Computed values

| compound | symmetry | method | atomic volume [A^3/atom] |
|---|---|---|---|
| HgZn3S2Te2 | R3m | r2SCAN meta-GGA | 25.4 |